First-principles data

Crystal, System, Functional, Remark, Harmonic O-H stretching frequency [cm-1], r(O–H) [angstrom], QTAIM charge of H [e]
H interstitial in amorphous In-Mg-Zn-O (In:Mg:Zn = 3:1:2), "+1 charge, hydroxyl H on an O linked to In at 2.20, 2.23, 2.54 Å, next O at 1.92 Å from H", r2SCAN, a learned potential made the glass; this method's wavenumbers just missed their lab check, 3304, 0.989, 0.61
H interstitial in amorphous Sn-Zn-O (Sn:Zn = 1:2), "charge: +1, geometry: hydroxyl, O–Sn: 2.04 Å, O–Zn: 2.15 Å, H to next O: 1.71 Å", r2SCAN, a learned potential made the glass; this method's wavenumbers just missed their lab check, 3418, 0.978, 0.60
H interstitial in amorphous In-Mg-O (In:Mg = 5:1), "-1 charge, hydroxyl H on an O linked to In at 2.25, 2.30, 2.31 Å, next O at 2.11 Å from H", r2SCAN, a learned potential made the glass; this method's wavenumbers just missed their lab check, 3542, 0.975, 0.58
H interstitial in amorphous In-Sn-O (In:Sn = 1:1), "charge: +1, geometry: hydroxyl, O–Sn: 2.10 Å, O–In: 2.16 Å, H to next O: 1.93 Å", r2SCAN, a learned potential made the glass; this method's wavenumbers just missed their lab check, 3502, 0.976, 0.61